First-principles data

Crystal; Symmetry; System; Functional; Remark; Result
Sc8C2O; C2/m; -; r²SCAN; -; atomic volume 18.1 Å³/atom
(110) TaCrC2 surface; P4/mmm; 8.6 Å slab; v2-sregTM; -; electron work function 4.05 eV
BeCdSn2As4; I-42m; Mg substituting for Be, 1 in 5; r²SCAN+D3(BJ); -; "calculated max. energy gap near EF 0.291 eV; calculated energy separation between the highest filled and lowest empty states 0.291 eV"
Mo3WSe6Te2; Cm; -; HSE06; -; "calculated max. energy gap near EF 1.084 eV; calculated energy separation between the highest filled and lowest empty states 1.084 eV"
(110) MoW5Ta4 surface; P4/mmm; 6.8 Å slab; PET-MAD-S 1.6 (machine-learned potential); -; surface energy 3.11 J m⁻²
(11-20) ZnPd4Sc2Y surface; R-3m; 11.4 Å slab; r²SCAN; -; calculated E_gap 0.00 eV
fluorite-type In2Au; -; Sr substitutional on In (Sr_In), substituted fraction x = 1/16; PBEsol; -; D(E) averaged from about 0.4 eV below to about 0.4 eV above EF 0.342 states/eV per atom
(10-11) Mn7Nb6 surface; R-3m; 8.2 Å slab; PBEsol; -; "D(E) averaged from about 0.2 eV below to about 0.2 eV above EF 1.331 states/eV per atom; degree of spin polarisation around EF 5.84 %; max. atomic spin moment ms 3.254 μ_B"
ZnIrLaCa; C2; -; r²SCAN; -; D(E) averaged from about 0.4 eV below to about 0.4 eV above EF 0.617 states/eV per atom
A15 V3Pd; Pm-3n; Nb substituting for Pd, 1 in 8; PBEsol; -; substitutional energy 0.68 eV
MgCd4S3Te2; I-4m2; (100) surface, 8.6 Å film; AM05; -; ionization potential (IP) 5.41 eV
(11-20) PtSrO3 surface; R-3; 11.1 Å slab; HSE06; -; calculated E_gap 2.14 eV
ZrHf2S3Se3; R3; -; LDA; -; atomic volume 21.8 Å³/atom
Y6Zn5Al; Cmmm; (010) surface, 22.5 Å film; optPBE-vdW; -; electron work function 3.69 eV
RuTiBa2O6; Fm-3m; -; PBEsol+DMFT; -; "highest long-lived on-site d-electron moment in the paramagnetic (PM) phase 1.582 μ_B; largest equal-time local magnetic moment of any d shell 2.007 μ_B"
Ti2LaNaO6; Pmn2_1; neutral O vacancy (V_O) (site 2 of 4), pure-element reservoirs, 40-atom supercell; PBEsol; -; formation energy 5.26 eV
Co2Pd3Ni4; C2/m; (001) surface, 11.0 Å film; HSE06; -; calculated E_gap 0.00 eV
Zn4Pt2Ba; P4_2/mnm; Pd substitutional on Pt (Pd_Pt), substituted fraction x = 1/8; r²SCAN; -; substitutional energy 0.40 eV
(100) AuCs3Ge4 surface; Pmmn; 14.2 Å slab; HISS; doubtful: it includes the strain energy of another functional's geometry; surface energy 0.27 J m⁻²
VZrS2Se2; P2/m; freestanding sheet, 2-layer; rev-vdW-DF2; -; net magnetic moment μ 0.18 μB/atom
(110) Ga2GeTe surface; I-42d; 12.6 Å slab; HISS; -; ionization potential (IP) 5.15 eV
Ni12AlSi3; P4/mmm; -; TASK; -; D(E) averaged from about 0.4 eV below to about 0.4 eV above EF 0.780 states/eV per atom
In6Se3S2; C2/m; neutral S vacancy (V_S), pure-element reservoirs, 33-atom supercell; r²SCAN; -; formation energy 1.84 eV
Sc3La2; R-3m; -; r²SCAN+SOC; -; D(E) averaged from about 0.2 eV below to about 0.2 eV above EF 1.142 states/eV per atom